DFT results

crystal & symmetry & system & theory & result \\
\hline
C$_{2}$HgN$_{2}$Se$_{2}$ & P2$_{1}$/c, no. 14 & under uniaxial strain of -2% in the [010] direction & HSE06+D3 & unit-cell parameter a 6.109 angstrom; b 4.232 angstrom; lattice constant c 12.13 angstrom; calculated density 4.350 g/cc; average distance from each atom to its closest neighbor 1.540 angstrom; shortest Se–X distance (X in the first shell) 1.820 angstrom \\
ZrTi3Co2Ni2Ge4 & Pm & at 1.5 GPa & SOGGA11 & near-Fermi-level density of states (DOS, window half-width ≈ 0.4 eV) 0.749 states/eV per atom \\
CsNa2TaSe3O & Cm & - & RS-DDH & computed electronic band gap 4.20 eV \\
FeSi-type ruthenium monosilicide & P2$_{1}$3, no. 198 & uniaxially strained by +2.4% along [110], zero transverse strain & hybrid DFT (HSE06) & average distance from each atom to its closest neighbor 2.373 angstrom; shortest Si–X distance (X in the first shell) 2.360 angstrom; distance from silicon to the furthest atom in its first coordination sphere 2.986 angstrom \\
WSnS$_{2}$Se$_{2}$ & P$\bar{3}$m1, no. 164 & - & vdW-DF & near-Fermi-level density of states (DOS, window half-width ≈ 0.2 eV) 0.290 states/eV per atom \\
ZrSi2-type hafnium digermanide & - & - & DFT (r2SCAN) & near-Fermi-level density of states (DOS, window half-width ≈ 0.2 eV) 0.279 states/eV per atom \\
Zr$_2$AlLiO$_6$ & Pmm2 & - & DFT (r2SCAN) & heat of formation -3.10 eV/atom \\
indium titanium tin nitride (In$_{3}$TiSn$_{2}$N$_{2}$) & P3m1, no. 156 & - & hybrid DFT (HSE06) & near-Fermi-level density of states (DOS, window half-width ≈ 0.2 eV) 0.357 states/eV per atom \\